First-principles data

With r²SCAN+rVV10, we obtain for wurtzite-structure Ga₀.₇₅Sc₀.₂₅N with 2.08% of its cation sites occupied by In (stress-free, one quasi-random Ga35Sc12InN48 cell, uniform polarization reversal through the layered hexagonal structure) a mean anion–cation relative displacement of 1.220 Å and a path-averaged effective charge of an anion of -3.00 e. Calculations on the cyclo[CH(SiI)CHCHCHCH](a) → cyclo[CH(Si)CHCHCHCH](a) + I(a) step on a Mo₃Si(110) slab with Si termination with harmonic transition-state theory on rev-vdW-DF2 (remark: this method missed its lab check on barriers) yield a 200 °C forward rate constant, log10(k/s⁻¹) of 10.7, a 300 °C forward rate constant, log10(k/s⁻¹) of 11.5, a 400 °C forward rate constant, log10(k/s⁻¹) of 12.0 and a log10 of the reverse rate constant in s⁻¹ at 300 °C, per site at unit coverages of 10.6. Calculations on a Zn atom (bonded to 4 O; 2.47 Å from the defect) at interstitial H (charge +1; as a hydroxyl; nearest metals Zn at 2.4 Å, Zn at 2.4 Å, Zn at 2.5 Å, Ga at 2.6 Å and Ga at 2.7 Å) in amorphous GaZnO_x (Ga/Zn = 1/1) with r²SCAN (remark: such values missed their lab check; a learned potential made the glass; includes a lasting rearrangement of the glass; the sign means little, as η is near 1) yield a ⁶⁷Zn quadrupole coupling constant (C_Q) of -17.2 MHz and a quadrupole asymmetry parameter η of 0.94. Calculations on the reaction Sc(acac)* + H* → Sc* + Hacac* on Al/Sc-terminated Al3Sc(111) (Hacac: acetylacetone (enol), acac: acetylacetonate) with optB88-vdW//rev-vdW-DF2 (remark: the same calculation in rev-vdW-DF2 missed its lab check; the saddle is only one stage's, and another may be higher; the barrier may be too low, as DFT didn't follow the whole path; DFT didn't follow the whole path) yield an activation energy Ea (reference: reactants adsorbed separately) of 3.65 eV. With HSE, we obtain for a Si DB with three Si nearest neighbours near the interface of Si(001)/SiO₂/ZrO₂ (0.7 Å into the Si from interface 4, the lower (001) face of Si against SiO2) (remark: one site in one model) a total spin moment in charge state -1 of 0.00 Bohr magnetons, a closest-neighbor bond length of the Si atom, to another Si, charge state -1 of 2.355 Å and an IAO-based partial atomic charge on Si at total charge -1 of -0.34 e. Calculations on La-doped monoclinic HfO₂ (P21/c) with La on 6.25% of cation sites and charge-compensating vacancies on 1.56% of O sites (clamped to the polar phase's (001) plane at -3% biaxial strain, in its own lowest orientation, one quasi-random Hf30La2O63 cell) with LDA (remark: not checked against measurements) yield a shortest edge length of the pseudo-cubic unit cell of 4.853 Å, an intermediate pseudo-cubic cell parameter of 5.055 Å and a max(apc, bpc, cpc) of 5.342 Å. With PBE0-D3(BJ), we obtain for the gas-phase reaction Si(OMe)3(iPr-amd) → Si(OMe)3 + iPr-amd (iPr-amd: N,N'-diisopropylacetamidinato) a shortest Si-N distance to the leaving ligand in the reactant of 1.758 Å, a d_max(Si-N) to the leaving ligand in the reactant of 2.597 Å, a Wiberg-Mayer bond order to the leaving group (total) of 0.83, a relaxed force constant of the bond that breaks of 342 N/m, a total Bader charge of the departing ligand in the reactant complex of -0.76 e and an electronic dissociation energy to unrelaxed fragments of 470 kJ/mol. Calculations on the reaction HCl + GeF(OH)₃ → HF + GeCl(OH)₃ in aqueous solution (undissociated molecules at 1 mol/L in pure water, no explicit solvent) with DLPNO-CCSD(T)/CBS//B3LYP-D4 plus ωB97M-V/SMD solvation (remark: checked against only a few measurements; the continuum hydrates HF too weakly) yield a Gibbs free energy change for the reaction at 25 °C of -6.5 kJ/mol. With harmonic transition-state theory on RPBE//rev-vdW-DF2, we obtain for the elementary step AlH₃F* + * → AlH₃* + F* on RuAl(100) with Al termination a 200 °C forward rate constant, log10(k/s⁻¹) of 5.2, a 300 °C forward rate constant, log10(k/s⁻¹) of 6.7, a 400 °C forward rate constant, log10(k/s⁻¹) of 7.7 and a log10 of the reverse rate constant in s⁻¹ at 300 °C, per site at unit coverages of 9.0. With ωB97X-D3(BJ), we obtain for gaseous NC4H8⁺ (singlet, rearranged, cation of: the neutral radical of the pyrrolidino ligand) a smallest C–H separation of 1.096 Å, a shortest C-C distance of 1.485 Å and a smallest C–N separation of 1.279 Å. With B3LYP-D4/C-PCM with no outer waters, we obtain for [Cu(C₃H₄N₂)(H₂O)₃]+ (solvent: water) (roughly seesaw, singlet, ligand bound by 1 ring N, protonated at ring N; ligand, in any protonation state: pyrazole) a highest harmonic frequency of 3847 cm-1. With harmonic transition-state theory on r²SCAN+rVV10//rev-vdW-DF2, we obtain for the reaction Rh(C2H4)2(Cp)* → Rh(C2H4)2* + (Cp)* on Rh(111) precovered with 12.7 H per nm² (1.57 nm² cell) (remark: the same calculation in rev-vdW-DF2 missed its lab check on clean surfaces' barriers; any barrier to entering the layer is left out; DFT didn't follow the whole path; the saddle is mainly another motion than the bond's breaking; the slab's lower magnetic state isn't used; may be too fast, as any rise to the separated fragments isn't counted) a log10 of the probability of reaction per impinging gas molecule at 300 °C, provided the layer does not block it of 0.0. Calculations on the gas-phase addition MoOF4 + SiH4 → MoH(SiH3O)F4 with PW6B95-D3(BJ)//ωB97X-D3(BJ) (remark: not checked against measurements) yield a ΔH‡ (298 K, singlet path, vs. separated reactants) of 129.9 kJ/mol. Calculations on the dissociative attachment of a free electron to WCl₅(OH₂) (gas phase, products WCl₄(OH₂)⁻ and Cl) with PBE0-D3(BJ)//ωB97X-D3(BJ) (remark: not checked against measurements) yield a minimum energy thermochemically required for the reaction at 0 K of 0.60 eV. With one-shot HSE06 on r²SCAN+rVV10 orbitals and geometries, we obtain for a freestanding Hf₀.₅Zr₀.₅O₂ membrane with (111) faces and 5 cation layers, derived from the polar oIII polymorph (Pca2_1) (polar axis c, Hf and Zr in alternate planes, at +3% biaxial strain, with 1 × (OH⁻ added on the positive face and H⁺ added on the negative face) per 48 Å² cell) (remark: not checked against measurements; sensitive to the arrangement of H; the k-mesh can miss a band edge) an electron affinity (EA) based on the bulk conduction band edge, on the face with positive polarisation charge of 2.17 eV and an electron affinity of the P− face measured from the bulk EC of 1.24 eV. With r²SCAN ΔSCF on r²SCAN+rVV10 geometries, we obtain for a Hf atom (in C10H25HfN2O; bonded to O and 2 N, and to 2 O of the surface) of the adsorbed product of the step O-Hf(NEtMe)3* + tBuOH → O-Hf(NEtMe)2(OtBu)* + HNEtMe (earlier: Hf(NEtMe)4 binds at O-H and loses NEtMe as HNEtMe) on silanol-terminated SiO₂ (α-cristobalite, (101) face) with 4.9 single ≡Si–OH sites per nm² (coverage 0.61 per nm²) (remark: its lab check passed, but had no case like this; its calibration, in a metal, may not carry over; the product may have lower forms; less sure for a transition metal in a compound) a Hf 4f7/2 binding energy (referenced to the vacuum level of the adsorbate-free surface, calibrated to one measured line) of 21.11 eV. Calculations on Ti-N bond breaking by aqueous H₂SO₄ etchant on surface-oxidized Ti nitride (surface cluster model Ti(OH)₃-NHTi(OH)₃) (3 further explicit waters, etchant at 1 mol/L, its parts already together, a path on which the metal first binds the new group) with PBE0-D3(BJ)/SMD//B3LYP-D4 (remark: this method missed its lab check; rough, as its top isn't a saddle; the metal has fewer neighbors than in many solids, so may react far more easily than its film; the metal may hold too few waters; ωB97M-V's barriers on metals are below measured ones; forms with a further bridge, which can be much lower, were left out) yield an effective activation Gibbs energy at 25 °C (maximum rise above the lowest preceding minimum, reactants included) of 37.8 kJ/mol and a log10 of the per-bond transition state theory rate in s⁻¹ at 25 °C with 1 M preformed etchant complex of 6.2. With optB88-vdW//r²SCAN+rVV10, we obtain for bis(ethylcyclopentadienyl)ruthenium adsorbed on Ru(0001), with a full layer of H in fcc hollows (1.01 nm² cell) (remark: not checked against measurements) a molecular ΔE_ads (negative for binding) of -1.09 eV. With harmonic transition-state theory on r²SCAN+rVV10//rev-vdW-DF2, we obtain for the reaction Mo(N(CH3)2)3(NH3)* → Mo(N(CH3)2)2(NH3)* + N(CH3)2* on Mo/N-terminated β-Mo2N(001) (remark: the same calculation in rev-vdW-DF2 missed its lab check on barriers) a 200 °C forward rate constant, log10(k/s⁻¹) of 11.7, a 300 °C forward rate constant, log10(k/s⁻¹) of 11.9, a 400 °C forward rate constant, log10(k/s⁻¹) of 12.0 and a log10 of the reverse rate constant in s⁻¹ at 300 °C, per site at unit coverages of 3.4. Calculations on the gas-phase reaction Si(NHEt)(OMe)3 → Si(OMe)3 + NHEt with a collision-limit estimate on PBE0-D3(BJ) (remark: not checked against measurements) yield an upper-bound log10 k(p→∞) at 200 °C, with k in s⁻¹ of -28.0, an upper-bound log10 k(p→∞) at 300 °C, with k in s⁻¹ of -19.6 and an upper-bound log10 k(p→∞) at 400 °C, with k in s⁻¹ of -13.7. Calculations on the reaction Zn-O + H2O → Zn-OH + H-O of one molecule with one Zn-O bond in non-crystalline InGaZnO₄ (at one 2.05 Å bond picked for a low transition state, with the attacked Zn bonded to 4 O, and the leaving O to 2 Ga and 2 Zn at angles of 99°, 113° and 126° to the bond) with r²SCAN+rVV10 (remark: not checked against measurements; a learned potential made the glass; other bonds change too; the search is unsure in glasses with a metal) yield an energy of the pre-reaction complex relative to the gas-phase molecule and the bare glass of -1.21 eV. With RPBE//r²SCAN+rVV10, we obtain for the removal of one surface atom as SiF2(g) on Si(110) terminated with 1 ML H (one per top Si atom) and loaded with 1.6 HF/nm² (1.25 nm² cell) (remark: not checked against measurements; a rebuilt layer, which a real surface needn't reach; an upper bound) a lowest-energy removal cost among the sites examined, any ligands taken off the surface of 0.94 eV. With HSE06 (partly with r²SCAN force constants) + T-matrix and Boltzmann transport, we obtain for Mg on the In site in bixbyite In₂O₃ (C2-symmetric In site, charge +1, no free-carrier scattering, 1e20 defects/cm³) (remark: the same calculation in r2SCAN missed its lab check on dopants that give free carriers; the defect's scattering is probably a little low) an average phonon-defect scattering rate at 0.5 THz of 0.045 ns⁻¹, an average phonon-defect scattering rate at 1 THz of 0.71 ns⁻¹, an average phonon-defect scattering rate at 1.5 THz of 3.6 ns⁻¹, an average phonon-defect scattering rate at 2 THz of 13 ns⁻¹, an average phonon-defect scattering rate at 3 THz of 70 ns⁻¹ and an average phonon-defect scattering rate at 4 THz of 85 ns⁻¹. With r²SCAN with HSE06 band edges, we obtain for Ti on Si's site in beta-Si3N4 (P63/m) (remark: less sure for a partly filled d or f shell; the host's gap may be too narrow; this method missed its lab check) an E(0/-) - E_VBM of 3.90 eV and an E_CBM - E(0/-) of 1.86 eV. With ωB97X-D3(BJ), we obtain for gaseous RuHF2⁺ (triplet, cation of: difluorohydridoruthenium) a harmonic wavenumber of normal mode 1 of 6 in order of increasing frequency of 154 cm-1, a harmonic wavenumber of normal mode 2 of 6 in order of increasing frequency of 368 cm-1, a harmonic wavenumber of normal mode 3 of 6 in order of increasing frequency of 678 cm-1, a harmonic wavenumber of normal mode 4 of 6 in order of increasing frequency of 791 cm-1, a harmonic wavenumber of normal mode 5 of 6 in order of increasing frequency of 814 cm-1 and a harmonic wavenumber of normal mode 6 of 6 in order of increasing frequency of 2256 cm-1. With PBE0-D3(BJ)/SMD//B3LYP-D4 with no outer waters, we obtain for the aqueous conversion of [Ba(C2H4O7P2)(H2O)6]²⁻ (distorted capped square antiprismatic, singlet, ligand bound by 3 phosphoryl O, protonated at alcohol O) to [Ba(C2H5O7P2)(OH)(H2O)6]²⁻ (tricapped trigonal prismatic, singlet, ligand bound by 2 phosphoryl O, protonated at alcohol O and phosphoryl O) (balanced by liquid water; ligand, in any protonation state: 1-hydroxyethane-1,1-diphosphonate) (remark: not checked against measurements) a standard Gibbs free energy change at 25 °C of 18.8 kJ/mol. With harmonic transition-state theory on r²SCAN+rVV10//rev-vdW-DF2, we obtain for AlH(CH₃)₂Cl(a) + Cu(a) → Al(CH₃)₂Cl(a) + CuH(a) on θ-CuAl₂(001) (Al-terminated) (remark: the same calculation in rev-vdW-DF2 missed its lab check on barriers) a log10 of the reverse rate constant in s⁻¹ at 300 °C, per site at unit coverages of 10.2. With PBEsol ΔSCF on r²SCAN+rVV10 geometries, we obtain for a Si atom (in C3H9Si; bonded to 3 C, and to 3 W of the surface) of the adsorbed product of the step SiMe3(NMe2) → SiMe3* + NMe2* on adsorbate-free W (110) facet (coverage 0.88 per nm²) (remark: not checked against measurements; the product may have lower forms) a core-level Si 2p3/2 binding-energy shift (relative to Si bonded to N and 3 C in gaseous SiMe3(NMe2), after adding the adsorbate-free surface's work function) of -0.96 eV. Calculations on [Ag(C₂H₃O₂)(H₂O)₂](aq) (distorted T-shaped, singlet, ligand bound by 1 carboxyl O; ligand, in any protonation state: acetate) with ωB97M-V/SMD//B3LYP-D4 with no outer waters yield a HOMO energy level (E_HOMO) of -9.409 eV, an ε_LUMO (orbital may be diffuse) of 0.441 eV, a ΔE_solv (continuum model) of -131.9 kJ/mol and an electric dipole moment of 10.89 D. Calculations on the gas-phase reaction Al(hfac)Cl2 → Al(CF3C(O)CHCO)Cl2 + CF3 (hfac: hexafluoroacetylacetonate) with PBE0-D3(BJ) (remark: not checked against measurements) yield a reaction enthalpy at 298 K of 377.8 kJ/mol and an entropy change of the reaction at 298 K and 1 bar of 201 J/(mol K). With PW6B95-D3(BJ)//ωB97X-D3(BJ), we obtain for the gas-phase oxidative addition CoCp(CO) + CH3CH2I → Co(C2H5)CpI(CO) (remark: the same calculation in ωB97M-V missed its lab check on activation energies; backside and radical paths weren't searched) an activation enthalpy ΔH‡ at 298 K for the triplet pathway from isolated reactants of 49.2 kJ/mol. With HSE, we obtain for V_O with added Cl near the a-SiO₂/a-InGaZnO₄ interface (model 2) (0.5 Å into the amorphous InGaZnO4 from interface 2) (remark: one site in one model) a total spin moment in charge state +1 of 0.00 Bohr magnetons, a Cl–In bond length, the shortest bond of the Cl atom, in charge state +1 of 2.535 Å and an IAO-based partial atomic charge on Cl at total charge +1 of -0.19 e.